Calculations on a dangling bond on an N atom bonded to two Si and one Ga, near Si3N4/polar-Al0.25Ga0.75N interfaces (1.1 Å into the amorphous Si3N4 from interface 1, the metal face, (0001), of Al0.25Ga0.75N against Si3N4, total charge 0, reaction: N• + H2 → N-H + H) with DFT-r2SCAN (remark: one path at one site in one model; the released atom ends up bonded, not free; not checked against measurements) yield a ΔE_rxn of -1.70 eV.

Calculations on a Si dangling bond (backed by two Si and one O) near the interface of SiO2 on Si(001) (1.2 Å into the Si from interface 1, total charge 0, reaction: Si• + NH3 → Si-NH2 + H) with DFT-HSE06 (remark: one path at one site in one model; the released atom ends up bonded, not free; an end point may not be fully relaxed; the path dips below its end; not checked against measurements) yield a ΔE_rxn of -0.19 eV.

Calculations on a regular As-As bond near the Al2O3/As-terminated In0.5Ga0.5As(001) interface (1.2 Å into the In0.5Ga0.5As from interface 2, the lower As-terminated (001) face of In0.5Ga0.5As against Al2O3, total charge 0, reaction: As-As + H2O → As-OH + H-As) with RPBE (remark: one path at one site in one model; an end point may not be fully relaxed; the path dips below its start; not checked against measurements) yield a ΔE_rxn of 0.46 eV.

Calculations on a Si dangling bond (backed by three C) near the interface of SiO2 on the polar faces of 4H-SiC (0.8 Å into the 4H-SiC from interface 1, the Si face, (0001), of 4H-SiC against SiO2, total charge 0, reaction: Si-H → bare Si + H in a nearby bond) with RPBE (remark: one path at one site in one model; the bonds that change differ from those named; the reactants have a lower arrangement; the same calculation in HSE06 missed its lab check) yield a ΔE_rxn of 1.96 eV.

With DFT-r2SCAN, we obtain for a regular Si-Si bond near the interface of Si4O5N2 on Si(001) (0.1 Å into the amorphous Si4O5N2 from interface 2, total charge 0, reaction: Si-Si + H2 → Si-H + H-Si) (remark: one path at one site in one model; not checked against measurements) a ΔE_rxn of 1.11 eV.

With RPBE, we obtain for a regular Si-O bond near the interface of amorphous SiO2 on amorphous InGaZnO4 (model 2) (0.8 Å into the amorphous SiO2 from interface 2, total charge 0, reaction: Si-O + H2O → Si-OH + H-O) (remark: one path at one site in one model; an end point may not be fully relaxed; the path dips below its end; not checked against measurements) a ΔE_rxn of 0.80 eV.

Calculations on an unsaturated bond on a Ga atom bonded to three N atoms, close to the interface of Si3N4 on the polar faces of GaN (0.6 Å into the GaN from interface 1, the Ga face, (0001), of GaN against Si3N4, total charge 0, reaction: Ga-H + HF → Ga-F + H2) with DFT-r2SCAN (remark: one path at one site in one model; not checked against measurements) yield a ΔE_rxn of -0.89 eV.

Calculations on a Si dangling bond (backed by two Si and one O) near the interface of HfO2/SiO2 on Si(001) (0.5 Å into the Si from interface 4, the lower (001) face of Si against SiO2, total charge 0, reaction: among the atoms of Si-H + HF, a step that breaks Si-H, O-H and Hf-F and forms Si-F, Hf-H and H-H) with HISS (remark: one path at one site in one model; the start differs between HSE06 and r2SCAN; not checked against measurements) yield a ΔE_rxn of 0.58 eV.